| crystal | system | theory | remark | result |
|---|---|---|---|---|
| bare W(110) surface | surface W atom (bonded to H and 10 W, and to C and Pt of the adsorbate; 0.1 Å above the adsorbate-free surface's top heavy atom) beside intact adsorbed Pt(MeCp)Me3, coverage 0.88 per nm² | r2SCAN on r2SCAN+rVV10 geometries | partly dissociated, with a bond stretched by over 18%; at best metastable, as a reacted form is lower | Bader charge of W (ground state) 0.30 e; Bader charge of W (with the core hole, counting its charge) -0.30 e |
| 2H-WSe$_{2}$ | nitrogen–rhenium defect pair (N$_{Se}$–Re$_{W}$), 2H polytype, at the measured lattice, charge 0, atom: W with 1 N at 2.02 Å and 5 Se at 2.54 to 2.55 Å, 2.0 Å from the defect | r2SCAN meta-GGA | - | Bader charge of W (ground state) 1.34 e; change in the Bader charge of W (from the perfect crystal) 0.24 e |